{"compound": "RbHgPuCl6", "space_group": "P-31c", "method": "r2SCAN+U", "magnetic moment [μB per atom]": 0.56}
{"compound": "Li3AgU3Se8", "space_group": "R-3m", "method": "r²SCAN", "magnetic moment [μB per atom]": 0.00}
{"compound": "Cr1 Pd14 Sn1", "space_group": "P4/mmm", "method": "r²SCAN", "magnetic moment [μB per atom]": 0.19}
{"compound": "Bi2 S6 Tl2 U1", "space_group": "C2/m", "method": "r2SCAN+rVV10", "magnetic moment [μB per atom]": 0.00}
{"compound": "Br7 Pu1 Rb3", "space_group": "Cm", "method": "r2SCAN+rVV10", "magnetic moment [μB per atom]": 0.00}
{"compound": "Ce1 Cl6 Cs2 Rb1", "space_group": "Fm-3m", "method": "r2SCAN+U", "magnetic moment [μB per atom]": 0.10}
{"compound": "Al1 W1 Zr1", "space_group": "R-3m", "method": "r²SCAN", "magnetic moment [μB per atom]": 0.09}
{"compound": "La1 Mn1 Ni1 Si2", "space_group": "I-4m2", "method": "r²SCAN", "magnetic moment [μB per atom]": 0.80}
{"compound": "Cl6 Cu1 K1 Mo1", "space_group": "C2/c", "method": "r2SCAN+U+rVV10", "magnetic moment [μB per atom]": 0.00}
{"compound": "Ba2 O6 Ta1 Yb1", "space_group": "I4/m", "method": "r²SCAN", "magnetic moment [μB per atom]": 0.10}
{"compound": "Ba1 Ca2 O5 Ru1", "space_group": "Immm", "method": "r²SCAN", "magnetic moment [μB per atom]": 0.00}
{"compound": "C16H28N10NiO10", "space_group": "P-1", "method": "r2SCAN+rVV10", "magnetic moment [μB per atom]": 0.03}
{"compound": "Ce1 Np1 O8 Y2", "space_group": "Pmmm", "method": "r2SCAN+U", "magnetic moment [μB per atom]": 0.08}
{"compound": "AgNiScF6", "space_group": "P-31c", "method": "r2SCAN+U", "magnetic moment [μB per atom]": 0.22}
{"compound": "Cr1 Hf2 Si2", "space_group": "C2/m", "method": "r²SCAN", "magnetic moment [μB per atom]": 0.00}
{"compound": "Ba2CePaO6", "space_group": "Fm-3m", "method": "r²SCAN", "magnetic moment [μB per atom]": 0.10}
{"compound": "Co1 Ga5 Y3", "space_group": "P-62m", "method": "r²SCAN", "magnetic moment [μB per atom]": 0.00}
{"compound": "Cd1 Li2 Se4 U1", "space_group": "P2/m", "method": "r²SCAN", "magnetic moment [μB per atom]": 0.25}
{"compound": "Mg5 Sc7", "space_group": "Cm", "method": "r²SCAN", "magnetic moment [μB per atom]": 0.00}
{"compound": "Ca2 Fe1 O6 Te1", "space_group": "P-1", "method": "r2SCAN+U", "magnetic moment [μB per atom]": 0.00}
{"compound": "Ca1 Zn1 Zr1", "space_group": "I4/mmm", "method": "r²SCAN", "magnetic moment [μB per atom]": 0.00}
{"compound": "Ni2 O8 Sr3 Y1", "space_group": "Amm2", "method": "r2SCAN+U", "magnetic moment [μB per atom]": 0.07}
{"compound": "NaCrO(PO4)", "space_group": "C2/c", "method": "r2SCAN+U", "magnetic moment [μB per atom]": 0.25}
{"compound": "CuTa2O6", "space_group": "Pmmm", "method": "r²SCAN", "magnetic moment [μB per atom]": 0.06}
{"compound": "Ag1 Cd5 Cl12", "space_group": "C2/m", "method": "r2SCAN+rVV10", "magnetic moment [μB per atom]": 0.00}
{"compound": "Ge1 La2 Ni9", "space_group": "Cmmm", "method": "r²SCAN", "magnetic moment [μB per atom]": 0.13}
{"compound": "F7 Tl4 W1", "space_group": "C2/m", "method": "r2SCAN+U", "magnetic moment [μB per atom]": 0.00}
{"compound": "Fe1 Ta1 Zn1", "space_group": "R-3m", "method": "r²SCAN", "magnetic moment [μB per atom]": 0.00}
{"compound": "In1 Sr5 Zn2", "space_group": "I4/mcm", "method": "r²SCAN", "magnetic moment [μB per atom]": 0.03}
{"compound": "Ca1 Cr1 Cu1 Te3", "space_group": "P2_1/m", "method": "r2SCAN+rVV10", "magnetic moment [μB per atom]": 0.00}
{"compound": "Cs2 Gd2 S3 Te1", "space_group": "P3m1", "method": "r2SCAN+rVV10", "magnetic moment [μB per atom]": 0.00}
{"compound": "Ce2 Pd21 Si6", "space_group": "Fm-3m", "method": "r²SCAN", "magnetic moment [μB per atom]": 0.06}